At the LDA level, WC-type niobium nitride (-0.5% uniaxial strain along [0001]) shows a lowest optical phonon at the zone centre (negative if imaginary) of 539.0 cm⁻¹. According to r2SCAN, Ti3PtSi4 [Pm] (-4.5% uniaxial strain along [001]) has a volume of 14.5 Å³/atom. According to revTPSS, zirconia [Pnma] (remark: doubtful) has an electron effective mass of 1.75 m_e. According to PBEsol, ordered Ga0.5Al0.5As [Cm] (+1.5% uniaxial strain along [100]) has a lattice constant a of 26.75 Å, a lattice constant b of 4.013 Å, a lattice constant c of 6.944 Å, a density of 4.411 g/cm³, a mean distance to the nearest neighbour of 2.464 Å and a shortest distance from Ga to its first shell of neighbours of 2.467 Å.